Crystal, Symmetry, System, Method, Volume [Å³/atom]
Cd₂ZnS₂Se, Imm2, under biaxial strain of -0.8% in the (010) plane, PET-OMAD-S (machine-learned potential), 23.7